DFT results

Q: What does r²SCAN+rVV10 give for Cs5 Cu1 N2 in Cmcm?
A: The mass per unit volume is 3.51 g cm⁻³, the E_coh per atom is 2.02 eV/atom and the electronic density of states at the Fermi level N(EF) is 0.552 per eV per atom.

Q: What does r²SCAN give for Ba2 Cd1 O6 W1 in I4/m?
A: The mass per unit volume is 7.58 g cm⁻³, the energy above the convex hull of competing phases is -32 meV atom⁻¹ and the E_coh per atom is 5.66 eV/atom.

Q: What does r²SCAN give for Ca1 O4 in P4₂/mnm?
A: The mass per unit volume is 2.30 g cm⁻³, the energy above the convex hull of competing phases is 141 meV atom⁻¹ and the E_coh per atom is 3.85 eV/atom.

Task: estimate the r²SCAN result for Lu1 Ni1 Si2 in Cmcm.
Answer: mass per unit volume 7.81 g cm⁻³, E_coh per atom 5.39 eV/atom and electronic density of states at the Fermi level N(EF) 0.32 per eV per atom

Task: estimate the r²SCAN result for B2 O6 Pb1 Zr1 in R32.
Answer: mass per unit volume 5.52 g cm⁻³ and E_coh per atom 6.45 eV/atom

Q: What does r²SCAN give for RaOs2O6 in P-1?
A: The mass per unit volume is 10.01 g cm⁻³ and the E_coh per atom is 5.52 eV/atom.

Task: estimate the r²SCAN result for Ba1 Cd1 Si1 in P6̄m2.
Answer: mass per unit volume 5.13 g cm⁻³, E_coh per atom 3.01 eV/atom and electronic density of states at the Fermi level N(EF) 0.27 per eV per atom

Q: What does r²SCAN+D4 give for Br1 Cd1 I1 in R3m?
A: The mass per unit volume is 5.35 g cm⁻³ and the energy above the convex hull of competing phases is 16 meV atom⁻¹.

Q: What does r²SCAN give for As3 Ni2 Sn3 in R3̄ (without spin polarization)?
A: The mass per unit volume is 7.00 g cm⁻³, the E_coh per atom is 3.61 eV/atom and the electronic density of states at the Fermi level N(EF) is 0.25 per eV per atom.

Task: estimate the r²SCAN result for In3 Na3 Se4 Te2 in R3m.
Answer: mass per unit volume 5.20 g cm⁻³, energy above the convex hull of competing phases 44 meV atom⁻¹ and E_coh per atom 2.97 eV/atom

Task: estimate the r²SCAN result for Cs2BiInI6 in Fm-3m.
Answer: mass per unit volume 4.51 g cm⁻³, energy above the convex hull of competing phases 31 meV atom⁻¹ and E_coh per atom 2.42 eV/atom

Q: What does r²SCAN give for MnTh2N4 in I4/mmm?
A: The mass per unit volume is 10.53 g cm⁻³ and the E_coh per atom is 6.39 eV/atom.